Computed values

With scalar-relativistic r2SCAN, we obtain for a pair of neutral V and In atoms in vacuum (lowest electronic state found, head-on collision, by centre-of-mass energy) (remark: not checked against measurements; r2SCAN's free V atom has a configuration that isn't the lowest in CCSD(T)) a minimum approach distance at an energy of 1 eV of 2.025 Å, a minimum approach distance at an energy of 3 eV of 1.894 Å, a minimum approach distance at an energy of 10 eV of 1.664 Å, a minimum approach distance at an energy of 30 eV of 1.398 Å and a minimum approach distance at an energy of 100 eV of 1.101 Å.
With PBE0-D3(BJ)//ωB97X-D3(BJ), we obtain for the gas-phase dissociative ionization e⁻ + PtCl2(CO) → PtCl(CO)⁺ + Cl + 2 e⁻ (remark: not checked against measurements) a thermodynamic threshold (T = 0 K) of 12.43 eV.
With CCSD(T)//ωB97X-D3(BJ), we obtain for the gas-phase dissociative electron attachment e⁻ + EtC≡CEt → CH3CHCCCH2CH3⁻ + H (parent molecule: 3-hexyne) (remark: not checked against measurements) a thermodynamic threshold (T = 0 K) of 3.11 eV.
Calculations on a B interstitial defect (B_{i}) in cubic diamond (carbon) (neutral, 1 unpaired electron, 1e20 defects/cm³) with r2SCAN + T-matrix and Boltzmann transport (remark: this method missed its lab check; leaves out scattering by the defect's spin or reorientation) yield a lattice thermal conductivity at 300 K with defect scattering from force-constant changes only (defect mass neglected) of 653 W m-1 K-1.
With PBEsol, we obtain for substitutional Ba on the Si site (Ba_{Si}) in 4H-carborundum (space group P63mc, hexagonal) (4H polytype, quasi-cubic (k) Si site, charge -2) (remark: from a small supercell, whose images affect the defect strongly) a radial distance R of the 3 nearest C atoms from Ba of 2.38 Å, a Ba–C stretching force constant for the 3 nearest C neighbors of 9.5 eV/Å², a d(Ba–C) for the 4th nearest C atom of 2.46 Å and a spring constant along the line from barium to the 4th closest carbon atom of 8.0 eV/Å².
Calculations on Mo on Co's site in Co (space group Fm-3m) with RPBE yield an on-site magnetic moment of the solute of -0.4 μB and a change in total magnetic moment due to the defect of -3.7 μB.
With RPBE//rev-vdW-DF2, we obtain for loss of a C atom from CC(C)O* to the Mo(321) surface, leaving CCO* + C* an activation energy from the adsorbed reactant of 0.98 eV.
Calculations on an O atom (neighbours Zn at 1.98 Å (which has 4 O), In at 2.10 Å (6 O), In at 2.15 Å (6 O), In at 2.28 Å (6 O)) in a-InGaZnO (In:Ga:Zn = 5:1:6) (defect-free, quenched sample 3, 1 eV broadening, energy scale calibrated to ZnO's measured peak) with r2SCAN with half a core hole (remark: not checked against measurements; a learned potential made the glass) yield an O K-edge XANES peak height (absolute cross section, peak 1 of 4) of 0.92 Mb, a maximum cross-section σ_max of O K-edge absorption peak 2 of 4 of 0.92 Mb, a photoabsorption cross-section σ at the 3rd of 4 O K-edge peaks of 1.00 Mb and a cross section at the 4th of 4 maxima in the O K-edge XANES of 0.38 Mb.
With detailed balance with unit sticking on rev-vdW-DF2, we obtain for cyclo[C(CH2CH3)CH2CH2CH2CH] adsorbed on Ni/Si-terminated NiSi(010) (axes b < a < c) (remark: this method missed its lab check on binding energies) a log10(k_des/s⁻¹) at 200 °C of -1.3, a log10(k_des/s⁻¹) at 300 °C of 2.2 and a log10(k_des/s⁻¹) at 400 °C of 4.6.
Calculations on aqueous-phase silicon–oxygen bond scission by H3PO4 in silicon oxynitride modeled as the Si(OSiH3)2(NH2)-OSiH3 cluster (3 further explicit waters, etchant at 1 mol/L, associative path) with ωB97M-V/SMD//B3LYP-D4 (remark: this method missed its lab check) yield a Gibbs free energy of association of the separated reactants into the reactant complex at 25 °C of 13.1 kJ mol⁻¹, a ΔG‡(TS1) vs. separated reactants (Si–O formation + H transfer, 25 °C) of 40.8 kJ mol⁻¹, a G(first intermediate, adduct) − G(separated reactants) at 25 °C of -21.3 kJ mol⁻¹, a Gibbs energy of the Si–O bond-forming transition state (TS2) at 25 °C measured from the reactants at infinite separation of 26.9 kJ mol⁻¹, a Gibbs energy ΔG of the 2nd intermediate (addition complex) relative to the infinitely separated reactants at 25 °C of 3.6 kJ mol⁻¹ and a relative free energy of TS3 (3 H transfers, 25 °C, isolated reactants = 0) of 25.7 kJ mol⁻¹.
Calculations on Co on Ge's site in GeSi3 (space group P-4m2) (an ordered alloy) with r2SCAN yield a shortest Co–Si bond length, q = +1 of 2.23 Å, a Co dopant offset from the lattice site at q = +1 of 0.08 Å, a shortest Co–Si bond length, q = 0 of 2.23 Å and a Co dopant offset from the lattice site at q = 0 of 0.05 Å.
With HSE06 on r2SCAN geometries, we obtain for the 90 O atoms in amorphous indium-zinc oxide (1:1 In:Zn) (defect-free, quenched sample 2) (remark: such values missed their lab check; a learned potential made the glass) a mean abs(C_Q) of O-17 over all sites of 2.81 MHz, a ⟨abs(C_Q)⟩ of ¹⁷O over the 15 sites with 3 metal–O bonds each of 4.81 MHz and a ⟨abs(C_Q)⟩ of ¹⁷O over the 75 sites with 4 metal–O bonds each of 2.41 MHz.
Calculations on gaseous SiF(OH)3 with ωB97X-D3(BJ) yield a permanent dipole moment of 2.12 D.
With transition-state theory on CCSD(T)//PBE0-D3(BJ), we obtain for the gas-phase reaction BiPh3 + HF → BiPh2F + C6H6 (remark: not checked against measurements; the barrier from the reactants' complex may be much higher) a log10(k′/s⁻¹), with k′ the pseudo-first-order rate constant at 100 Pa co-reactant and 200 °C of -6.9, a log10(k′/s⁻¹), with k′ the pseudo-first-order rate constant at 100 Pa co-reactant and 300 °C of -5.2 and a log10(k′/s⁻¹), with k′ the pseudo-first-order rate constant at 100 Pa co-reactant and 400 °C of -4.1.
With r2SCAN + Boltzmann transport, we obtain for CsCl-type IrAl(110) roughened by 0.75 monolayer of its own atoms on random lattice sites (mean of 2 samples, 101 Å² surface cell) (remark: this method missed its lab check on pure metals; a wider cell would probably scatter more) a 1 - p (0 for a specular surface) of 0.455, a resistivity increase due to surface scattering times film thickness, per surface, for thick films, averaged over the direction of current flow of 19.77 μΩ cm nm, a resistivity size-effect coefficient per surface, Δρ × t, thick-film limit, transport along [001] of 15.38 μΩ cm nm and a resistivity size-effect coefficient per surface, Δρ × t, thick-film limit, transport along [1-10] of 24.01 μΩ cm nm.
Calculations on the reaction MoO* → Mo* + O* on Mo/Si-terminated tetragonal MoSi2(110) with harmonic transition-state theory on RPBE//rev-vdW-DF2 (remark: only an estimate, as no saddle converged) yield a log10 k_fwd (s⁻¹) at 200 °C of 4.2, a log10 k_fwd (s⁻¹) at 300 °C of 5.7, a log10 k_fwd (s⁻¹) at 400 °C of 6.7 and a log10 of the backward rate constant in site⁻¹ s⁻¹ at 300 °C and unit coverages of 8.0.
With LAK on r2SCAN geometries, we obtain for a Ga atom (bonded to 5 O; 3.17 Å from the defect) at interstitial H (charge -1; as a hydroxyl; nearest metals Zn at 2.4 Å, Ga at 2.5 Å, In at 2.5 Å, In at 3.0 Å and Ga at 3.2 Å) in a-InGaZnO (In:Ga:Zn = 2:2:1) (remark: such values missed their lab check; a learned potential made the glass; it may ionize in a larger cell; metals trap two of the electrons, and in HSE06 such forms are almost never as stable as charge +1) a ⁷¹Ga QCC (C_Q) of -16.1 MHz.
With HSE06-D3(BJ)//r2SCAN+rVV10, we obtain for a neutral Ga atom on Al's site in clean AlN (10-10) (1.23 nm² cell) (remark: r2SCAN+rVV10 missed its lab check) a ΔE_seg from layer 6 to the surface layer, negative when the atom prefers the surface layer of -0.36 eV, a segregation energy from the sixth atomic layer to the second atomic layer, negative if favourable of 0.08 eV, a segregation energy from the sixth atomic layer to the third atomic layer, negative if favourable of -0.03 eV and a fourth-layer segregation energy, referenced to the sixth layer, negative if favourable of -0.01 eV.
Calculations on substitutional Zr on the Si site (Zr_{Si}) in beta-trisilicon tetranitride (net spin 1 μB at charge -1 and 0 μB at charge -2) with HISS yield a mass-weighted lattice relaxation ΔQ between the -1 and -2 charge states of 2.39 amu^½ Å and a peak atomic displacement for the -1/-2 charge-state pair of 0.24 Å.
With harmonic transition-state theory on RPBE//rev-vdW-DF2, we obtain for the elementary step Zn(C2H5)* → Zn* + C2H5* on the (111) surface of iridium (remark: no saddle, as the path falls straight to the products) a log10 k_fwd (s⁻¹) at 200 °C of 4.3, a log10 k_fwd (s⁻¹) at 300 °C of 5.4, a log10 k_fwd (s⁻¹) at 400 °C of 6.2 and a log10 of the backward rate constant in site⁻¹ s⁻¹ at 300 °C and unit coverages of 8.5.
With ωB97X-D3(BJ), we obtain for gaseous Si(SiMe3)Cl3 (name: trichloro(trimethylsilyl)silane) a R_Si–Si of 2.318 Å, a center-to-ligand Si-Cl separation of 2.049 Å, a Cl-Si-Cl angle (at the central atom) of 107 degrees, a smallest Cl-Si-Si angle (at the central atom) of 111 degrees and a largest Cl-Si-Si angle (at the central atom) of 112 degrees.
Calculations on missing O atom near the interface of amorphous HfO2 with amorphous InGaZn4O7 (4.0 Å into the amorphous InGaZn4O7 from interface 1, at a site bonded to 1 In + 3 Zn) with r2SCAN (remark: one site in one model; a metastable level in HSE06; the glass itself may hold the carrier; not converged with the cell's size; the same calculation in HSE06 missed its lab check) yield a (+1/0) charge transition level above the VBM of amorphous InGaZn4O7 of 1.16 eV.
With ωB97X-D3(BJ), we obtain for the ScBr2Cl···AlBrCl2 product complex formed by gas-phase ligand exchange between ScBr3 and AlCl3 (singlet) an entropy difference ΔS vs. free reactants (298 K, 1 bar) of -162.9 J/(mol K), a Sc···Cl separation in the additional bonding contact between the reactants of 2.45 Å, a Sc–Cl Mayer BO (additional inter-reactant bond) of 0.61 and an overall charge on the first reactant's atoms by Hirshfeld (stockholder) partitioning of -0.10 e.
Calculations on a free-standing 1.1 nm thick (100) film of cobalt monosilicide (CoSi) (space group P213, cubic) (20 atomic layers, both faces Co/Si-terminated and cut 0.87 Å above the next Co/Si layer, with 5.2 O atoms/nm² adsorbed in an ordered layer on the top face) with r2SCAN (remark: this method missed its lab check on elements' work functions; magnetic here, unlike the bulk, perhaps spuriously) yield a mean work function φ (upper and lower surfaces) of 4.83 eV.